DFT results

1. gaseous SiMe2(OEt)⁺, singlet, cation of: ethoxodimethylsilicon: ωB97X-D3(BJ) central atom–ligand distance d(Si–C) 1.817 angstrom, r(Si-O) 1.571 angstrom, C–Si–C angle 123 °, smallest carbon–silicon–oxygen angle 116 °, largest C–Si–O bond angle 121 °
2. hexagonal aluminum nitride [P6₃mc], inversion boundary (IDB* model) with (101̄0) boundary plane, εzz = −3% (z ∥ plane normal), enthalpy at the corresponding fixed σzz, repeat distance 28 Å: r²SCAN (remark: not checked against measurements) theoretical BGN 0.100 eV, valence-band offset relative to the perfect crystal (positive when the edge is higher) 0.086 eV, ΔEc relative to the perfect crystal (positive = higher in energy) -0.015 eV
3. amorphous Ta₂O₅ surface bearing 4.7 OH groups per nm², reaction [C5H7O2]* + HfCl4 → Cl* + [C5H7O2]HfCl3* at a full inhibitor layer of acetylacetone (enol) (bound by Hacac + OH* → C5H7O2* + H2O; 3.1 per nm²), 1.27 nm² periodic slab, gas held at 10 Pa: transition-state theory on ωB97M-V//r2SCAN+rVV10 (remark: not checked against measurements; from a constrained structure, not a true saddle; one patch of a glass that a learned potential made; the slab has a lower form; the top may be a constrained point on the way into the layer; with estimated vibrations) log k (base 10, k in s⁻¹) for the surface reaction from the adsorbed state at 250 °C 1.4
4. aqueous [Ni(CH5N)(H2O)5]²⁺, octahedral, triplet, ligand bound by 1 amine N; ligand, in any protonation state: methylamine: B3LYP-D4/C-PCM with no outer waters Ni–N_amine bond distance 2.069 angstrom, distance from Ni to the nearest coordinated water oxygen 2.104 angstrom, longest Ni–OH2 bond length 2.116 angstrom
5. In-Zn-O in the amorphous phase (In:Zn at. ratio 2:1), O atom (bonded to 3 In; 3.74 Å from the defect) at an O vacancy (charge +2; the missing O was bonded to 3 In and 1 Zn; nearest metals Zn at 1.9 Å, In at 2.1 Å, In at 2.4 Å, In at 2.9 Å and In at 3.3 Å): LAK on r2SCAN geometries (remark: such values missed their lab check; a learned potential made the glass; includes a lasting rearrangement of the glass) nuclear quadrupole coupling constant C_Q of ¹⁷O 3.38 MHz
6. the gas-phase dissociative electron attachment e⁻ + LaOCl → LaO⁻ + Cl: r2SCAN-D4//ωB97X-D3(BJ) (remark: not checked against measurements) thermodynamic threshold energy at 0 K 4.19 eV
7. aqueous cleavage of the Si-O bond of Si(CH3)3-OSi(CH3)2(OSi(CH3)3) by acid hydrolysis with H3O⁺, reactants plus 3 explicit H2O, etchant conc. 1 M, direct non-adduct route: PBE0-D3(BJ)/SMD//B3LYP-D4 (remark: this method missed its lab check; probably too high, as the hydronium must stay beside the bond) ΔGRC relative to isolated reactants (T = 25 °C) 18.4 kJ/mol, Gibbs energy of the transition state relative to the separated reactants (Si-O forms and Si-O breaks, 25 °C) 92.1 kJ/mol, Gibbs free energy of the product complex relative to the separated reactants at 25 °C 29.7 kJ/mol
8. Al(CH₃)* + H* → Al* + CH₄* on the Ru(101̄1) surface: optB88-vdW//rev-vdW-DF2 (remark: the same calculation in rev-vdW-DF2 missed its lab check; a lower path, on which other bonds change too, may exist) activation energy Ea (reference: reactants adsorbed separately) 1.75 eV